Calculated properties

Task: estimate the DFT (r2SCAN) result for NiCN2 (R-3m).
Answer: density 4.171 g/cm³, ⟨dNN⟩ 1.447 angstrom, a-axis length 3.133 angstrom, cell parameter along the c axis 13.87 angstrom and average Ni-site bond length (6 nearest neighbors) 2.110 angstrom

Task: estimate the DFT (r2SCAN) result for Zr6Sn2O (P-3m1).
Answer: density 7.385 g/cm³, ⟨dNN⟩ 2.462 angstrom, a-axis length 6.360 angstrom, cell parameter along the c axis 5.140 angstrom and first-shell ⟨d⟩ at the Zr site 2.271 angstrom